ScAl₃N₄ in Cm, Ni_Al center by r2SCAN, against HSE06's band edges -> donor transition level below the conduction band minimum 4.00 eV, EA − EV 2.38 eV, ionization energy of the deepest defect level, measured from the nearer band edge 2.38 eV, defect-related photoluminescence (PL) peak energy 2.09 eV, classical carrier capture barrier ΔEb 1.97 eV
Ba₁₅YbHf₁₆O₄₈ in Cm by r2SCAN0 -> net magnetization 0.00 μB/atom
trirutile magnesium bismuthate by r²SCAN -> formation energy -1.39 eV atom⁻¹
Y₅ScN₆ in C2/m by r2SCAN+rVV10 -> rigidity modulus 134 GPa, Young's modulus (Y) 321 GPa